Calculated properties

Q: What does DFT (r2SCAN) give for RuIn3 (P42/mnm) (+3% biaxial strain in the (110) plane, other dimensions held)?
A: The theoretical E$_g$^dir is 0.591 eV.

Task: estimate the hybrid DFT (HSE06) result for AgCuHgSnTe$_4$ (I$\bar{4}$, no. 82) (+3% [100] uniaxial strain, lateral dimensions fixed).
Answer: theoretical bandgap 0.16 eV